## trigonal ZrNbN2 in P3m1, +2.25% [0001]/[1-100] shear strain
DFT (PBEsol) results
density of electronic states g(E) within roughly 0.2 eV on either side of the Fermi level: 0.706 states/eV per atom
avg. Fermi velocity vF: 2.897 10⁵ m/s
strain-induced change in total energy: 0.809 meV atom⁻¹
stress in shear: 0.876 GPa

## hexagonal ordered InGa0.5Al0.5O3 in P-6m2
PBEsol+D3(BJ)-ATM results
C13: 140.4 GPa
C33: 307.9 GPa
C44: 104.1 GPa
ν_VRH: 0.314
isotropic aggregate VP: 7.006 km s⁻¹
S-wave velocity of the polycrystalline material: 3.650 km s⁻¹